DFT results

| Compound | Case | Theory | Remark | Initial-state In 1s binding-energy shift (relative to its element's mean in the defect-free film) [eV] | Initial-state In 1s binding-energy shift (relative to the same atom without the defect) [eV] |
|---|---|---|---|---|---|
| InGaZnO4 in the amorphous phase | In atom (bonded to 6 O; 3.67 Å from the defect) at an O vacancy (charge +2; the missing O was bonded to 3 In and 1 Zn; nearest metals In at 2.1 Å, Zn at 2.2 Å, In at 2.4 Å, In at 2.9 Å and Ga at 3.0 Å) | DFT (r2SCAN) | not checked against measurements; a learned potential made the glass; without the cell's charged background, about 0.2 eV higher per unit of positive charge; with the core hole its sign may differ | 0.33 | 0.44 |
| In-Ga-Zn oxide (amorphous, 5:1:3 metal atomic ratio) | In atom (with a share of the trapped electrons; neighbours O at 2.15, 2.18, 2.18 and 2.23 Å; nearest metal Ga at 2.99 Å; 2.12 Å from the defect) at an O vacancy (charge 0; the missing O was bonded to 2 In, 1 Ga and 1 Zn; nearest metals Ga at 1.8 Å, In at 2.1 Å, In at 2.1 Å, Zn at 2.5 Å and Ga at 3.5 Å) | DFT (r2SCAN) | not checked against measurements; a learned potential made the glass; with the core hole its sign may differ | 0.37 | 0.17 |
| amorphous In-Ga-Zn oxide (In:Ga:Zn = 3:1:2) | In atom (bonded to 5 O; 3.98 Å from the defect) at interstitial H (charge -1; as H on metal; nearest metals Zn at 1.8 Å, In at 1.9 Å, Zn at 2.5 Å, In at 2.7 Å and Ga at 3.3 Å) | DFT (r2SCAN) | not checked against measurements; a learned potential made the glass; usually not the lowest form at this charge; includes a lasting rearrangement of the glass; without the cell's charged background, about 0.2 eV higher per unit of positive charge; with the core hole its sign may differ | 0.28 | -0.05 |
| In2O3 in the amorphous phase | In atom (neighbours O at 2.08, 2.19, 2.21, 2.23 and 2.48 Å; H at 1.82 Å; nearest metal In at 3.29 Å; 1.82 Å from the defect) at interstitial H (charge -1; as H on metal; nearest metals In at 1.8 Å, In at 2.0 Å, In at 3.1 Å, In at 3.4 Å and In at 3.4 Å) | DFT (r2SCAN) | not checked against measurements; a learned potential made the glass; usually not the lowest form at this charge; includes a lasting rearrangement of the glass; without the cell's charged background, about 0.2 eV higher per unit of positive charge; with the core hole its sign may differ | 0.05 | -0.06 |
| In-Ga-Zn oxide (amorphous, 3:1:1 metal atomic ratio) | In atom (bonded to 5 O; 2.74 Å from the defect) at interstitial H (charge -1; as a hydroxyl; nearest metals In at 2.5 Å, Zn at 2.7 Å, In at 2.7 Å, In at 2.8 Å and Zn at 3.1 Å) | DFT (r2SCAN) | not checked against measurements; a learned potential made the glass; it may ionize in a larger cell; metals trap two of the electrons, and in HSE06 such forms are almost never as stable as charge +1; without the cell's charged background, about 0.2 eV higher per unit of positive charge; with the core hole its sign may differ | -0.11 | -0.08 |
| amorphous In-Ga oxide (In:Ga = 3:1) | In atom (bonded to 6 O; 3.50 Å from the defect) (the higher in shift of 2 such) at an O vacancy holding two H (charge +2; as one H on metal and a hydroxyl; the missing O was bonded to 1 In and 2 Ga; nearest metals Ga at 1.7 Å, Ga at 2.2 Å, In at 2.4 Å, In at 3.2 Å and Ga at 3.4 Å) | DFT (r2SCAN) | not checked against measurements; a learned potential made the glass; includes a lasting rearrangement of the glass; without the cell's charged background, about 0.2 eV higher per unit of positive charge; with the core hole its sign may differ | 0.35 | -0.02 |
| amorphous In-Zn-O with In:Zn = 1:1 | In atom (bonded to 6 O; 3.93 Å from the defect) at interstitial H (charge -1; as a hydroxyl; nearest metals Zn at 2.4 Å, Zn at 2.6 Å, Zn at 2.7 Å, Zn at 2.7 Å and Zn at 2.9 Å) | DFT (r2SCAN) | not checked against measurements; a learned potential made the glass; it may ionize in a larger cell; metals trap two of the electrons, and in HSE06 such forms are almost never as stable as charge +1; includes a lasting rearrangement of the glass; without the cell's charged background, about 0.2 eV higher per unit of positive charge; with the core hole its sign may differ | -0.14 | 0.05 |
| In-Ga-Zn oxide (amorphous, 1:1:2 metal atomic ratio) | In atom (bonded to 5 O; 2.51 Å from the defect) at interstitial H (charge -1; as a hydroxyl; nearest metals In at 2.5 Å, In at 2.6 Å, Zn at 2.6 Å, Zn at 2.8 Å and In at 2.9 Å) | DFT (r2SCAN) | not checked against measurements; a learned potential made the glass; metals trap two of the electrons, and in HSE06 such forms are almost never as stable as charge +1; without the cell's charged background, about 0.2 eV higher per unit of positive charge; with the core hole its sign may differ | -0.03 | 0.10 |
| In-Ga-Zn oxide (amorphous, 10:1:1 metal atomic ratio) | In atom (bonded to 5 O; 3.08 Å from the defect) at an O vacancy (charge 0; the missing O was bonded to 3 In; nearest metals In at 1.7 Å, In at 2.1 Å, In at 2.1 Å, In at 3.1 Å and In at 3.6 Å) | DFT (r2SCAN) | not checked against measurements; a learned potential made the glass; with the core hole its sign may differ | 0.31 | 0.13 |
| In-Ga-Zn oxide (amorphous, 4:1:1 metal atomic ratio) | In atom (neighbours O at 2.09, 2.14, 2.23, 2.28 and 2.29 Å; H at 2.02 Å; nearest metal Zn at 3.14 Å; 2.02 Å from the defect) at an O vacancy holding one H (charge +1; as H on metal; the missing O was bonded to 3 In and 1 Ga; nearest metals In at 2.2 Å, In at 2.2 Å, In at 2.3 Å, Ga at 2.4 Å and In at 3.1 Å) | DFT (r2SCAN) | not checked against measurements; a learned potential made the glass; without the cell's charged background, about 0.2 eV higher per unit of positive charge; with the core hole its sign may differ | 0.33 | 0.39 |
| In-Ga-Zn oxide (amorphous, 4:2:3 metal atomic ratio) | In atom (bonded to 6 O and 1 H; to 6 O without the defect; 2.38 Å from the defect) at interstitial H (charge -1; as H on metal; nearest metals In at 1.7 Å, In at 2.4 Å, In at 3.1 Å, Zn at 3.3 Å and Zn at 3.6 Å) | DFT (r2SCAN) | not checked against measurements; a learned potential made the glass; usually not the lowest form at this charge; without the cell's charged background, about 0.2 eV higher per unit of positive charge; with the core hole its sign may differ | 0.05 | -0.13 |
| amorphous In-Ga-O with In:Ga = 2:1 | In atom (bonded to 5 O; 3.31 Å from the defect) at an O vacancy (charge +2; the missing O was bonded to 3 In and 1 Ga; nearest metals Ga at 2.1 Å, In at 2.4 Å, In at 2.6 Å, Ga at 3.2 Å and In at 3.3 Å) | DFT (r2SCAN) | not checked against measurements; a learned potential made the glass; without the cell's charged background, about 0.2 eV higher per unit of positive charge; with the core hole its sign may differ | 0.52 | 0.18 |
| In-Ga-Zn oxide (amorphous, 2:1:2 metal atomic ratio) | In atom (with a share of the trapped electrons; neighbours O at 2.16, 2.20, 2.25, 2.27 and 2.28 Å; nearest metal Ga at 2.98 Å; 1.94 Å from the defect) at an O vacancy (charge 0; the missing O was bonded to 2 In and 2 Zn; nearest metals Zn at 1.6 Å, Zn at 1.7 Å, In at 1.9 Å, In at 2.6 Å and Ga at 3.4 Å) | DFT (r2SCAN) | not checked against measurements; a learned potential made the glass; with the core hole its sign may differ | 0.30 | 0.36 |
| amorphous In-Ga-Zn oxide (In:Ga:Zn = 2:1:1) | In atom (bonded to 5 O; 3.97 Å from the defect) at an O vacancy holding two H (charge +2; as one H on metal and a hydroxyl; the missing O was bonded to 2 Ga and 1 Zn; nearest metals Ga at 1.8 Å, Ga at 1.9 Å, Zn at 2.1 Å, Ga at 2.5 Å and Ga at 3.7 Å) | DFT (r2SCAN) | not checked against measurements; a learned potential made the glass; without the cell's charged background, about 0.2 eV higher per unit of positive charge; with the core hole its sign may differ | -0.05 | 0.18 |